formula  symmetry  system  functional  remark  result
(1 1 0) Ni5 Zn8 surface  #217  -  r²SCAN  on (110), next to Ni  barrier to splitting gaseous H2O in r2SCAN 0.29 eV; barrier to splitting adsorbed H2O in r2SCAN 0.74 eV; transition-state energy for splitting H2O in r2SCAN 0.29 eV; energy of H2O's fragments side by side in r2SCAN -1.03 eV
(1 0 0) Al1 C1 Ti3 surface  #221  -  r²SCAN  on the TiAl side of (100), with the saddle 0.32 eV below the gas  barrier to splitting gaseous H2O in r2SCAN 0.00 eV
Sc2RhAu2  I4/mmm  (001) surface  r²SCAN  on (001), O next to Sc, H to Au and Sc  barrier to splitting gaseous H2O in r2SCAN 0.63 eV; barrier to splitting adsorbed H2O in r2SCAN 0.87 eV; transition-state energy for splitting H2O in r2SCAN 0.63 eV; energy of H2O's fragments side by side in r2SCAN -0.41 eV
(0 0 1) Au2 Nb2 Re1 Ru1 surface  #51  -  r²SCAN  on (001), next to Au  barrier to splitting gaseous H2O in r2SCAN 1.61 eV; barrier to splitting adsorbed H2O in r2SCAN 1.85 eV; transition-state energy for splitting H2O in r2SCAN 1.61 eV; energy of H2O's fragments side by side in r2SCAN 1.43 eV